Computed values

* 6H-SrMnO3 (P63/mmc): r2SCAN+U enthalpy of formation -2.54 eV/atom
* In1 Mg1 Pd1 (F-43m), (331) facet: r2SCAN+rVV10 surface formation energy 1.09 J m-2
* Ga2GeTe (I-42d): HSE06 calculated VBM–CBM gap 1.03 eV
* O32 Pd1 Sn4 Sr23 (P2/m), NM calculation: r2SCANh calculated VBM–CBM gap 1.69 eV
* Hf1 Zr3 (P63/mmc), (10-10) facet: r²SCAN workfunction 3.73 eV
* Ca1 Pb3 Te4 (R-3m), neutral missing Pb atom: r2SCAN+rVV10 change in total cell magnetization due to one vacancy 0.00 μ_B
* Mo1 Nb2 O8 (P1): r2SCAN+rVV10 ρ 4.43 g/cm3, formation energy with respect to competing phases 23 meV/atom, cohesive energy E_c 6.45 eV/atom
* Sr4TiSn5O16 (Cm): r2SCANh average volume per atom 15.1 Å³/atom
* Mg6 Si2 Sr1 (P4/mmm): r²SCAN magnetic moment 0.00 Bohr magnetons per atom
* K1 Pb4 Se5 (C2/m): r2SCAN+rVV10 magnetic moment 0.00 Bohr magnetons per atom
* ilmenite-type NiMnO3 (R-3): r²SCAN G-modulus 112 GPa, Young's modulus 287 GPa
* O3 Rh1 Sr1 (I4/mcm): r²SCAN ρ 6.54 g/cm3, formation energy with respect to competing phases 34 meV/atom, cohesive energy E_c 4.96 eV/atom, DOS at E_F 0.33 per eV per atom